DFT results

Compound	Symmetry	Theory	Result
Ta3Zn	Pm-3n	DFT (PBEsol)	calculated Eg 0.00 eV
SrPb2	P-3m1	vdW-DF2	elastic modulus C44 15.44 GPa; ν (Hill average) 0.304; isotropic aggregate VP 2.401 km/s; polycrystalline transverse sound velocity 1.273 km/s; θD from elastic constants 124.8 K